Simulation summary

Si, pair made of a substitutional Sn impurity and N at an interstitial site (Sn_Si–N_i), spin state with total moment 1 μB for defect charge 0 and 0 μB for defect charge -1, metastable form of the defect at charge 0 by HISS (remark: such values missed their lab check) => E_abs for electron photoemission to the conduction band from q = -1 (vertical) 0.35 eV, E_em^vert (h⁺ capture, initial q = -1) 1.07 eV
alpha-quartz SiO2 (space group P3221), pair made of Ge incorporated on the Si sublattice and a vacant O site (GeSi–VO), total spin moment of 0 μB in the 0 charge state and 1 μB in the -1 charge state by r2SCAN (remark: the same atoms are lower as another defect; such energies were too low in their lab check) => E_abs for electron photoemission to the conduction band from q = -1 (vertical) 2.61 eV, E_em^vert (h⁺ capture, initial q = -1) 4.00 eV
alpha-Al2O3, Ta at an interstitial site (Ta_i), spin state with total moment 1 μB for defect charge 0 and 2 μB for defect charge -1, metastable form of the defect at charge 0 by r2SCAN (remark: one charge is never the lowest (negative U); the spin is unsure; such energies were too low in their lab check) => E_abs for electron photoemission to the conduction band from q = -1 (vertical) 2.81 eV, E_em^vert (h⁺ capture, initial q = -1) 4.34 eV
GaN, pair made of As incorporated on the N sublattice and F incorporated on the N sublattice (AsN–FN), spin state with total moment 0 μB for defect charge +2 and 1 μB for defect charge +1, metastable form of the defect at charge +2 by HSE06 (remark: one charge is never the lowest (negative U); such energies were too low in their lab check) => E_abs for electron photoemission to the conduction band from q = +1 (vertical) 2.18 eV, E_em^vert (h⁺ capture, initial q = +1) 1.03 eV
rutile (TiO2), Pt incorporated on the Ti sublattice (PtTi), total spin moment of 1 μB in the -1 charge state and 0 μB in the -2 charge state by HISS (remark: the spin is unsure; a lower electronic state was found; depends on the cell's size; such values missed their lab check) => E_abs for electron photoemission to the conduction band from q = -2 (vertical) 0.77 eV
rhombohedral perovskite AlLaO3, Sb incorporated on the Al sublattice (SbAl), total spin moment of 0 μB in the +2 charge state and 1 μB in the +1 charge state by HSE06 (remark: one charge is never the lowest (negative U); such energies were too low in their lab check) => E_abs for electron photoemission to the conduction band from q = +1 (vertical) 2.20 eV, E_em^vert (h⁺ capture, initial q = +1) 3.27 eV
bixbyite In2O3 (space group Ia-3), Cd incorporated on the In sublattice (CdIn), at the In site with 6 O neighbors (average distance 2.19 Å), spin moment 2 μB in the +1 charge state and 1 μB in the 0 charge state by r2SCAN (remark: the same atoms are lower as another defect; the host also self-traps holes; such energies were too low in their lab check) => vertical photoionisation energy for hole release from charge state +1 0.39 eV
cubic Y2O3, Fe incorporated on the Y sublattice (FeY), at the Y site with 6 O neighbors (average distance 2.28 Å), spin moment 3 μB in the +2 charge state and 4 μB in the +1 charge state by r2SCAN (remark: a lower electronic state was found; the host also self-traps holes; such energies were too low in their lab check) => vertical photoionisation energy for hole release from charge state +2 1.76 eV
ordered Hf0.5Zr0.5O2 (space group Pc), pair made of Ta incorporated on the Hf sublattice and H at an interstitial site (Ta_Hf–H_i), spin state with total moment 1 μB for defect charge +1 and 0 μB for defect charge 0, metastable form of the defect at charge +1 by DD-r2SCAN (remark: one charge is never the lowest (negative U); a lower electronic state was found; such values missed their lab check) => E_abs for electron photoemission to the conduction band from q = 0 (vertical) 5.40 eV
beta-Ga2O3, pair made of Ca incorporated on the Ga sublattice and a vacant O site (CaGa–VO), Ga site with 4 O neighbours at a mean 1.84 Å and O site with 3 Ga neighbours at a mean 1.91 Å, magnetic moment 1 μ_B at q = +2 and 0 μ_B at q = +1, metastable configuration at q = +1 by DD-r2SCAN (remark: the host also self-traps holes; such values missed their lab check) => vertical photoionisation energy for hole release from charge state +2 2.81 eV
A-type La2O3, Cr incorporated on the La sublattice (CrLa), spin state with total moment 4 μB for defect charge -1 and 5 μB for defect charge -2, metastable form of the defect at charge -1 by HSE06 (remark: one charge is never the lowest (negative U); the spin is unsure; such energies were too low in their lab check) => E_abs for electron photoemission to the conduction band from q = -2 (vertical) 2.43 eV
β-Si3N4 (space group P63/m), pair made of O incorporated on the N sublattice and H at an interstitial site (O_N–H_i), N site surrounded by 3 Si atoms averaging 1.73 Å away, m_tot(q = -1) = 1 μB, m_tot(q = -2) = 0 μB, q = -2 not in its ground-state configuration by r2SCAN (remark: one charge is never the lowest (negative U); the pair isn't bound at some charges; such energies were too low in their lab check) => E_abs for electron photoemission to the conduction band from q = -2 (vertical) 2.25 eV, E_em^vert (h⁺ capture, initial q = -2) 2.73 eV
monoclinic ZrO2, Ni incorporated on the Zr sublattice (NiZr), total spin moment of 1 μB in the +1 charge state and 2 μB in the 0 charge state by HISS (remark: the same atoms are lower as another defect; a lower electronic state was found; the host also self-traps holes; such values missed their lab check) => vertical photoionisation energy for hole release from charge state +1 2.22 eV
4H-SiC (space group P63mc), pair made of As incorporated on the Si sublattice and H at an interstitial site (As_Si–H_i), k-type Si site, M = 0 μB (q = +2), M = 1 μB (q = +1), metastable structure at q = +2 by HSE06 (remark: one charge is never the lowest (negative U); the pair isn't bound at some charges; such energies were too low in their lab check) => E_abs for electron photoemission to the conduction band from q = +1 (vertical) 2.79 eV, E_em^vert (h⁺ capture, initial q = +1) 0.35 eV
fluorite CaF2, Y incorporated on the Ca sublattice (YCa), total spin moment of 0 μB in the +1 charge state and 1 μB in the 0 charge state by DD-r2SCAN (remark: one charge is never the lowest (negative U); such values missed their lab check) => E_abs for electron photoemission to the conduction band from q = 0 (vertical) 3.36 eV, E_em^vert (h⁺ capture, initial q = 0) 9.40 eV
tetragonal SrTiO3 (space group I4/mcm), Mo on Ti's site, net spin 2 μB at charge 0 and 3 μB at charge -1 by HISS (remark: depends on the cell's size; may include a distortion of the host itself; such values missed their lab check) => E_abs for electron photoemission to the conduction band from q = -1 (vertical) 1.61 eV, E_em^vert (h⁺ capture, initial q = -1) 2.45 eV
zircon (ZrSiO4), P incorporated on the Si sublattice (PSi), spin state with total moment 1 μB for defect charge -2 and 0 μB for defect charge -3, metastable form of the defect at charge -3 by HISS (remark: one charge is never the lowest (negative U); a lower electronic state was found; such values missed their lab check) => E_abs for electron photoemission to the conduction band from q = -3 (vertical) 1.83 eV, E_em^vert (h⁺ capture, initial q = -3) 5.59 eV
BN (space group F-43m), Cr on B's site, net spin 4 μB at charge -1 and 5 μB at charge -2 by r2SCAN (remark: such energies were too low in their lab check) => E_abs for electron photoemission to the conduction band from q = -2 (vertical) 0.39 eV, E_em^vert (h⁺ capture, initial q = -2) 4.60 eV
m-HfO2, pair made of Lu incorporated on the Hf sublattice and a vacant O site (LuHf–VO), at the O site with 3 Hf neighbors (average distance 2.08 Å), spin moment 0 μB in the -1 charge state and 1 μB in the -2 charge state by HISS (remark: the pair isn't bound at some charges; such values missed their lab check) => E_abs for electron photoemission to the conduction band from q = -2 (vertical) 1.10 eV
ZnGaInO4 (space group P2/m), pair made of Al incorporated on the Zn sublattice and a vacant Ga site (AlZn–VGa), ordered-cation model, N↑ − N↓ equivalent to 1 μB at q = +1 and 0 μB at q = 0 by HSE06 (remark: one charge is never the lowest (negative U); such energies were too low in their lab check) => E_abs for electron photoemission to the conduction band from q = 0 (vertical) 2.75 eV, E_em^vert (h⁺ capture, initial q = 0) 0.27 eV
MgO, Ga incorporated on the Mg sublattice (GaMg), total spin moment of 1 μB in the 0 charge state and 0 μB in the -1 charge state by HISS (remark: one charge is never the lowest (negative U); such values missed their lab check) => E_abs for electron photoemission to the conduction band from q = -1 (vertical) 3.21 eV, E_em^vert (h⁺ capture, initial q = -1) 4.60 eV, vertical photoionisation energy for hole release from charge state 0 7.76 eV
rutile SnO2, P incorporated on the O sublattice (PO), total spin moment of 1 μB in the +4 charge state and 0 μB in the +3 charge state by DD-r2SCAN (remark: it has rearranged away from the named sites; one charge is never the lowest (negative U); the same atoms are lower as another defect; an unsure charge correction; such values missed their lab check) => E_abs for electron photoemission to the conduction band from q = +3 (vertical) 1.57 eV, E_em^vert (h⁺ capture, initial q = +3) 2.41 eV
GaSb, vanadium incorporated on the Ga sublattice, total spin moment of 2 μB in the 0 charge state and 3 μB in the -1 charge state by DD-r2SCAN (remark: such values missed their lab check) => E_abs for electron photoemission to the conduction band from q = -1 (vertical) 0.27 eV, E_em^vert (h⁺ capture, initial q = -1) 0.44 eV, vertical photoionisation energy for hole release from charge state 0 0.69 eV
GaP, vacant P site (VP), total spin moment of 0 μB in the -1 charge state and 1 μB in the -2 charge state by r2SCAN (remark: one charge is never the lowest (negative U); such energies were too low in their lab check) => E_abs for electron photoemission to the conduction band from q = -2 (vertical) 0.42 eV, E_em^vert (h⁺ capture, initial q = -2) 1.42 eV
α-quartz GeO2 (space group P3121), vacant Ge site (VGe), spin state with total moment 0 μB for defect charge 0 and 1 μB for defect charge -1, metastable form of the defect at charge -1 by HSE06 (remark: one charge is never the lowest (negative U); such energies were too low in their lab check) => E_abs for electron photoemission to the conduction band from q = -1 (vertical) 2.34 eV, E_em^vert (h⁺ capture, initial q = -1) 3.24 eV
zinc-blende GaAs (space group F-43m), B on Ga's site next to a vacancy of As, net spin 1 μB at charge 0 and 0 μB at charge -1, in a metastable form at charge 0 by HISS (remark: the same atoms are lower as another defect; a lower electronic state was found; the pair isn't bound at some charges; such values missed their lab check) => E_abs for electron photoemission to the conduction band from q = -1 (vertical) 1.10 eV, E_em^vert (h⁺ capture, initial q = -1) 0.61 eV
wurtzite BeO (space group P63mc), H at an interstitial site (H_i), spin state with total moment 0 μB for defect charge +1 and 1 μB for defect charge 0, metastable form of the defect at charge 0 by HISS (remark: one charge is never the lowest (negative U); such values missed their lab check) => E_abs for electron photoemission to the conduction band from q = 0 (vertical) 6.98 eV, E_em^vert (h⁺ capture, initial q = 0) 3.86 eV, vertical photoionisation energy for hole release from charge state +1 10.81 eV
AlN, Al interstitial (Al_i), total spin moment of 0 μB in the +1 charge state and 1 μB in the 0 charge state by DD-r2SCAN (remark: such values missed their lab check) => E_abs for electron photoemission to the conduction band from q = 0 (vertical) 2.11 eV, E_em^vert (h⁺ capture, initial q = 0) 4.54 eV, vertical photoionisation energy for hole release from charge state +1 6.62 eV